Simulation summary

Q: What does HISS give for a slab cut parallel to the (10-10) plane of La3Pt2NiSn3 (approximately 13 Å thick, indexed in the unit cell of the ordered structure)?
A: The electronic density of states near the Fermi level (within about 0.2 eV) is 0.378 states/eV per atom.

Q: What does DFT-PBEsol give for Rb2ScSbTe4 (P2/m)?
A: The electron band mass is 0.20 mₑ.

Q: What does DFT-r2SCAN give for the (1 1 0) surface plane of TlAuI6 (C2/m) (t_film = 12.9 Å)?
A: The VBM depth below vacuum is 6.24 eV.

Task: estimate the HISS result for Ge substituting for Si in Zr3SiN (Cmcm) (1 in 6).
Answer: electronic density of states near the Fermi level (within about 0.4 eV) 0.343 states/eV per atom

Q: What does DFT-r2SCAN give for rhodium on the cobalt site in a sheet of CoAlCl6 (1 in every 4 substituted)?
A: The VBM depth below vacuum is 7.35 eV.

Task: estimate the PET-OMat-S (machine-learned potential) result for MnFeAl (P4/nmm).
Answer: atomic volume 11.8 Å³ per atom

Task: estimate the MACE-MPA-0 (machine-learned potential) result for KNaLiLaI6 (R3).
Answer: bulk elastic modulus 13 GPa

Task: estimate the DFT-r2SCAN result for the (1 1 0) surface plane of Co4Pt3Pd2Ni (P4/mmm) (t_film = 5.6 Å).
Answer: electronic density of states near the Fermi level (within about 0.2 eV) 0.947 states/eV per atom, spin polarisation near the Fermi level -69.44 % and largest on-site spin moment 2.271 Bohr magnetons

Q: What does DFT-r2SCAN give for aluminum on the silicon site (next to 2 Ge and 8 W) in ordered W5Ge0.5Si2.5 (C2) (1 in every 10 substituted)?
A: The lattice parameter a is 10.87 Å, the cell parameter along the b axis is 9.680 Å, the cell parameter along the c axis is 4.956 Å, the average of the 10 shortest interatomic distances from the doping site is 2.614 Å and the ΔV_atom/V_atom is 0.523 %.

Q: What does DFT (LDA) give for the (0 0 1) surface plane of Y2Al3Si2 (C2/m) (t_film = 12.9 Å) (remark: doubtful: it includes the strain energy of another functional's geometry)?
A: The γ_surf is 1.55 J/m².

Task: estimate the DFT-r2SCAN result for SnSiO4 (Pmmm).
Answer: electron band mass 0.29 mₑ

Q: What does DFT-PBEsol give for lead on the gallium site (site 1 of 2) in In3Ga2AlN6 (R3) (1 in every 4 substituted) (remark: doubtful: the moment doesn't fit the electron count, so bands are partly filled on this k-mesh)?
A: The net magnetic moment of the simulation cell (spin only) is 0.875 Bohr magnetons and the largest on-site spin moment is 0.164 Bohr magnetons.

Q: What does DFT-PBEsol give for the (0 1 0) surface plane of Sc4NS (C2/m) (t_film = 5.0 Å)?
A: The work function Φ is 3.14 eV.

Task: estimate the DFT-r2SCAN result for the (11-20) surface plane of Zr2TaC2N (P3m1) (t_film = 9.7 Å).
Answer: computed E_gap 0.00 eV

Task: estimate the DFT-r2SCAN result for a neutral selenium self-interstitial in ordered Zr0.2Ti0.8Se2 (P-3m1) (45-atom cell, μ_i = μ_i(pure element)) (remark: doubtful: it includes the strain energy of another functional's geometry).
Answer: defect formation energy 2.00 eV

Q: What does SG4 give for the (0 1 0) surface plane of ordered Cd0.8Hg0.2Se0.4Te0.6 (R3m) (t_film = 9.0 Å)?
A: The VBM depth below vacuum is 5.22 eV.